1. gaseous Co(SiH3)(CO)4, name: tetracarbonyl(silyl)cobalt: PBE0-D3(BJ)//ωB97X-D3(BJ) (remark: not checked against measurements; the double hybrid and the other functionals disagree) IE_v 8.69 eV, adiabatic ionization energy 7.89 eV, vertical electron affinity 0.27 eV, adiabatic EA 1.01 eV, VDE (anion) 2.04 eV
2. gaseous ZrCpMe, name: (cyclopentadienyl)(methyl)zirconium: B2GP-PLYP-D3(BJ)//ωB97X-D3(BJ) (remark: not checked against measurements) IE_v 5.93 eV, adiabatic ionization energy 5.76 eV, vertical electron affinity 0.34 eV
3. gaseous Sn(OH), name: hydroxotin: CCSD(T)//ωB97X-D3(BJ) (remark: not checked against measurements) IE_v 6.88 eV, adiabatic ionization energy 6.71 eV, vertical electron affinity 0.77 eV, adiabatic EA 0.87 eV, VDE (anion) 0.93 eV
4. gaseous Zr(O)H2, name: dihydridooxozirconium: r2SCAN-D4//ωB97X-D3(BJ) (remark: not checked against measurements) IE_v 9.86 eV, IE_ad (rearranged cation structure) 7.43 eV, vertical electron affinity 1.31 eV, adiabatic EA 1.44 eV, VDE (anion) 1.51 eV
5. gaseous Zn(OMe), name: methoxozinc: PBE0-D3(BJ)//ωB97X-D3(BJ) (remark: not checked against measurements) IE_v 8.47 eV, vertical electron affinity 1.41 eV, adiabatic EA 1.60 eV, VDE (anion) 1.76 eV
6. gaseous GeH3(vinyl), name: vinylgermane: ωB97M-V//ωB97X-D3(BJ) (remark: not checked against measurements) IE_v 10.16 eV, adiabatic ionization energy 9.55 eV
7. gaseous RhMe(CO)4, name: tetracarbonyl(methyl)rhodium: B2GP-PLYP-D3(BJ)//ωB97X-D3(BJ) (remark: not checked against measurements) IE_v 9.01 eV, adiabatic ionization energy 8.11 eV
8. gaseous CrCl2, name: chromium dichloride: ωB97M-V//ωB97X-D3(BJ) (remark: not checked against measurements) IE_v 10.11 eV, adiabatic ionization energy 9.81 eV, vertical electron affinity 2.13 eV, adiabatic EA 2.53 eV, VDE (anion) 2.65 eV
9. gaseous C2F5I, name: pentafluoroiodoethane: B2GP-PLYP-D3(BJ)//ωB97X-D3(BJ) IE_v 10.41 eV, adiabatic ionization energy 10.14 eV
10. gaseous SiH(CF3), name: hydrido(trifluoromethyl)silicon: ωB97M-V//ωB97X-D3(BJ) (remark: not checked against measurements) IE_v 10.04 eV, adiabatic ionization energy 9.53 eV, vertical electron affinity 1.52 eV, VDE (anion) 1.72 eV
11. gaseous MoHF3, name: trifluorohydridomolybdenum: PBE0-D3(BJ)//ωB97X-D3(BJ) (remark: not checked against measurements) IE_v 9.93 eV, adiabatic ionization energy 9.53 eV, vertical electron affinity 0.42 eV, adiabatic EA 1.40 eV, VDE (anion) 2.51 eV
12. gaseous Sn(OtBu)4, name: tetrakis(tert-butoxo)tin: ωB97M-V//ωB97X-D3(BJ) (remark: not checked against measurements) IE_v 9.41 eV, IE_ad (rearranged cation structure) 8.28 eV, adiabatic EA 0.95 eV, VDE (anion) 2.55 eV
13. gaseous AlMe2, name: dimethylaluminium: B2GP-PLYP-D3(BJ)//ωB97X-D3(BJ) (remark: not checked against measurements) IE_v 6.97 eV, vertical electron affinity 0.52 eV, adiabatic EA 0.80 eV, VDE (anion) 1.03 eV
14. gaseous MnMe2, name: dimethylmanganese: ωB97M-V//ωB97X-D3(BJ) (remark: spin-contaminated) IE_v 8.84 eV
15. gaseous SeCl(NMe2), name: chloro(dimethylamido)selenium: r2SCAN-D4//ωB97X-D3(BJ) (remark: not checked against measurements) IE_v 8.50 eV, adiabatic ionization energy 7.95 eV, AEA to a weakly bound anionic complex of fragments 1.69 eV, negative-ion vertical detachment energy (ion made up of loosely held fragments) 3.54 eV
16. gaseous W(CO)2(PH3), name: dicarbonyl(phosphine)tungsten: PBE0-D3(BJ)//ωB97X-D3(BJ) (remark: not checked against measurements) IE_v 7.28 eV, vertical electron affinity 1.42 eV, adiabatic EA 1.49 eV, VDE (anion) 1.54 eV
17. gaseous Mg(EtCp)2, name: bis(ethylcyclopentadienyl)magnesium: B2GP-PLYP-D3(BJ)//ωB97X-D3(BJ) (remark: not checked against measurements) IE_v 7.64 eV, adiabatic ionization energy 7.57 eV
18. gaseous CrOBr2, name: dibromooxochromium: CCSD(T)//ωB97X-D3(BJ) (remark: not checked against measurements; spin-contaminated) IE_v 10.23 eV, adiabatic ionization energy 10.11 eV, vertical electron affinity 2.40 eV, adiabatic EA 2.89 eV
19. gaseous InMeF2, name: difluoro(methyl)indium: ωB97M-V//ωB97X-D3(BJ) (remark: not checked against measurements) IE_v 11.69 eV, adiabatic ionization energy 10.53 eV, vertical electron affinity 0.16 eV, adiabatic EA 1.39 eV, VDE (anion) 2.37 eV
20. gaseous Rh(NMe2), name: (dimethylamido)rhodium: PBE0-D3(BJ)//ωB97X-D3(BJ) (remark: not checked against measurements) IE_v 6.71 eV, vertical electron affinity 0.62 eV, adiabatic EA 0.65 eV, VDE (anion) 0.75 eV
21. gaseous BiF, name: bismuth monofluoride: r2SCAN-D4//ωB97X-D3(BJ) (remark: not checked against measurements) IE_v 8.49 eV, adiabatic ionization energy 8.48 eV, vertical electron affinity 1.22 eV, adiabatic EA 1.35 eV, VDE (anion) 1.36 eV
22. gaseous GeF3I, name: trifluoroiodogermane: B2GP-PLYP-D3(BJ)//ωB97X-D3(BJ) IE_v 11.02 eV
23. gaseous Zn(NEtMe), name: (ethylmethylamido)zinc: PBE0-D3(BJ)//ωB97X-D3(BJ) (remark: not checked against measurements) IE_v 7.28 eV, vertical electron affinity 1.06 eV, adiabatic EA 1.31 eV, VDE (anion) 1.55 eV
24. gaseous PdS, name: palladium monosulfide: r2SCAN-D4//ωB97X-D3(BJ) (remark: not checked against measurements) IE_v 8.61 eV, adiabatic ionization energy 8.61 eV, vertical electron affinity 1.85 eV, adiabatic EA 1.86 eV, VDE (anion) 1.88 eV